With PBEsol, we obtain for a (1 1 0)-oriented tetragonal Fe5Si surface (P4/mmm, no. 123) (7.9 Å film) a magnetic moment per atom of 1.73 μB/atom.
With PBEsol, we obtain for a (11-20)-oriented trigonal BrEu2H3 surface (P-3m1, no. 164) (7.9 Å film) a magnetic moment per atom of 2.33 μB/atom.
With HSEsol, we obtain for orthorhombic Co4GeLa2N2Si (Amm2, no. 38) a magnetic moment per atom of 0.75 μB/atom.
Calculations on Zr4V3Fe3W2 (R-3m) with r2SCAN yield a magnetic moment per atom of 0.35 μB/atom.